Simulation summary

At the r2SCAN+rVV10 level, an isolated Ru adatom on Cu(111) with 25% Bi in the top layer (remark: this method missed its lab check on metal adatoms; the adatom is metastable, as it's lower once it enters or rearranges the surface; functionals disagree on its spin; the added element's arrangement is assumed) shows an atomic adsorption energy with respect to the isolated atom (negative means binding) of -3.809 eV.
According to r2SCAN+rVV10, a lone tungsten adatom on a pseudomorphic Pd monolayer film on Ru(0001) (remark: this method missed its lab check on metal adatoms; functionals disagree on its spin; the added element's arrangement is assumed) has an atomic adsorption energy with respect to the isolated atom (negative means binding) of -3.865 eV.
At the DFT (PBEsol) level, an isolated Mo adatom on W(110) with 25% Ir in the top layer (remark: the same calculation in r2SCAN+rVV10 missed its lab check on metal adatoms; the added element's arrangement is assumed) shows an atomic adsorption energy with respect to the isolated atom (negative means binding) of -6.352 eV.
According to RPBE, an isolated Ru adatom on Mo(110) with 25% Sn in the top layer (remark: the same calculation in r2SCAN+rVV10 missed its lab check on metal adatoms; the added element's arrangement is assumed) has an atomic adsorption energy with respect to the isolated atom (negative means binding) of -4.921 eV.